Calculated properties

compound & symmetry & system & theory & remark & result \\
\hline
interstitial Zn atom in hydrogenated amorphous carbon (a-C:H) containing 36 at.% H & - & charge 0, mean over cells' lowest sites & DD-PBE0 on r²SCAN geometries & not checked against measurements; the glass is a bond-switching model; the glass settled further in some cells & solution energy relative to an isolated Zn atom 0.74 eV \\
HfSiO$_4$ in non-crystalline form & - & one Ar atom, at one cell's lowest site, centred 2.63 Å from the nearest atom of the undisturbed glass, closest contact Ar to O 2.77 Å & rev-vdW-DF2 on r²SCAN+rVV10 geometries & not checked against measurements; a learned potential made the glass & E$_{sol}$ (vs. free gas, < 0 if bound) 0.13 eV \\
titanium trialuminide (TiAl$_3$) & I4/mmm, #139 & H$_{i}$ center, most stable site, H taken from H2 gas & r²SCAN+rVV10 on rescaled r²SCAN geometries & not checked against measurements & dissolution energy neglecting zero-point vibrations 0.10 eV; dissolution energy with r2SCAN zero-point correction 0.14 eV \\
TiN & Fm-3m & H trapped at a vacancy of Ti, H next to 1 N, including the vacancy's formation, H taken from H2 gas, removed Ti referred to the pure element & PBEsol on rescaled r²SCAN geometries & not checked against measurements & dissolution energy neglecting zero-point vibrations 3.99 eV; dissolution energy with r2SCAN zero-point correction 4.15 eV \\
normal-density SiO$_2$ continuous random network generated by bond switching & - & one NH3 molecule, at one cell's lowest site, centred 2.11 Å from the nearest atom of the undisturbed glass, closest contact N to Si 1.90 Å & PBE0-D3(BJ) on r²SCAN+rVV10 geometries & not checked against measurements; the glass is a bond-switching model & E$_{sol}$ (vs. free gas, < 0 if bound) -0.97 eV \\
moly disilicide (MoSi$_2$) & I4/mmm, #139 & Cu$_{Si}$ center & RPBE on r²SCAN geometries & not checked against measurements; may not be converged with the cell's size & Cu impurity formation energy, referenced to bulk Cu and bulk Si 1.31 eV \\
Si$_{30}$C$_{10}$O$_{55}$H$_{30}$ model of organosilicate glass (SiCOH) with a methyl-to-silicon ratio of 1:3 & - & one H2 molecule, at one cell's lowest site, centred 2.37 Å from the nearest atom of the undisturbed glass, closest contact H to H 2.55 Å & r²SCAN+rVV10 & not checked against measurements; the glass is a bond-switching model & E$_{sol}$ (vs. free gas, < 0 if bound) -0.11 eV; zero-point energy correction to the solution energy 0.06 eV \\
Si$_3$N$_4$ in non-crystalline form & - & one Ne atom, at one cell's lowest site, centred 2.43 Å from the nearest atom of the undisturbed glass, closest contact Ne to N 2.50 Å & r²SCAN+rVV10 & not checked against measurements; a learned potential made the glass & E$_{sol}$ (vs. free gas, < 0 if bound) 0.27 eV; zero-point energy correction to the solution energy 0.03 eV \\
copper dialuminide (CuAl$_2$) & I4/mcm, #140 & Cr$_{Al}$ center & optB86b-vdW on r²SCAN geometries & not checked against measurements & Cr impurity formation energy, referenced to bulk Cr and bulk Al 1.05 eV \\
amorphous Si$_{28}$B$_6$P$_4$O$_{75}$ (BPSG, 3 B : 2 P : 14 Si) & - & one Cl2 molecule, at one cell's lowest site, centred 2.87 Å from the nearest atom of the undisturbed glass, closest contact Cl to O 2.40 Å & rev-vdW-DF2 on r²SCAN+rVV10 geometries & not checked against measurements; the glass is a bond-switching model & E$_{sol}$ (vs. free gas, < 0 if bound) -0.25 eV \\
atomic Mg incorporated interstitially in silicon-rich a-SiN:H ([H] = 13 at.%) & - & charge 0, mean over cells' lowest sites & r²SCAN+rVV10 on r²SCAN geometries & not checked against measurements; the glass is a bond-switching model & E$_{sol}$ vs. bulk Mg -0.34 eV; solution energy relative to an isolated Mg atom -2.15 eV \\
cobalt monoaluminide (CoAl) & Pm$\bar{3}$m, #221 & S trapped at a vacancy of Al, S next to 8 Co and 6 Al, including the vacancy's formation, S taken from S2 gas, removed Al referred to the pure element & r2SCAN meta-GGA & not checked against measurements; run without spin, though r2SCAN would give the crystal moments & dissolution energy neglecting zero-point vibrations 2.75 eV; solution energy E$_{sol}$ including zero-point energy 2.76 eV \\